Within HSE, a complex of a Si-for-Zn substitution and a vacancy on the Zn sublattice in ZnO (zinc oxide) (charge +2, spin 1, about Cs symmetry, nucleus: Zn with 4 O at 1.94 to 2.00 Å, 2.0 Å from the atom with the most spin, mean of 2 alike, the higher in isotropic coupling's size of 2 such) is found to have a ⁶⁷Zn quadrupolar coupling constant C_Q of 16.9 MHz, a quadrupolar asymmetry parameter η_Q of 0.23, an integrated spin magnetization in the atom's Voronoi volume of 0.007 electrons, a PAW-sphere s spin population of the atom of -0.005 electrons, a p-orbital spin population in the atom's PAW sphere of -0.006 electrons and an integrated d spin density inside the atomic PAW sphere of 0.018 electrons.
A complex of an Al-for-Ga substitution and a vacancy on the Zn sublattice in InGaZnO4 (IGZO) (space group P2/m) (Ga and Zn ordered in rows, charge -1, spin 1/2, about C1 symmetry, nucleus: Zn with 4 O at 1.97 to 1.99 Å, 1.99 Å from the atom with the most spin) was studied in r²SCAN on HSE06 geometries (remark: this charge is never the stable one), where its ⁶⁷Zn quadrupolar coupling constant C_Q equals 10.0 MHz and its integrated spin magnetization in the atom's Voronoi volume equals 0.006 electrons.